{"formula": "MoIrB", "sg": "P6_3mc, hexagonal", "xc": "r2SCAN", "formation enthalpy [eV per atom]": -0.22}
{"formula": "Zn4Be2As3N9", "sg": "Cmc2_1, orthorhombic", "xc": "HSE06", "formation enthalpy [eV per atom]": -0.18}
{"formula": "Sn2Nb2O7", "sg": "C2/m, monoclinic", "xc": "HSE06", "formation enthalpy [eV per atom]": -2.12}
{"formula": "Zr16Au17In15", "sg": "Fmm2, orthorhombic", "xc": "r2SCAN", "formation enthalpy [eV per atom]": -0.52}